Calculations on Nb on the Al site in Al₇BN₈ (space group Cm) (an ordered alloy, on the 4b site with 4 N neighbours at a mean 1.90 Å) with r2SCAN meta-GGA (remark: this charge state isn't settled) yield a Bader charge of the Nb atom (defect charge 0) of 1.73 e and a Bader charge of the Nb atom (defect charge -1) of 1.23 e.